With DFT-r2SCAN, we obtain for a (001)-oriented tetragonal BaPt3Al4 surface (P4/mmm) a work function Φ of 1.59 eV.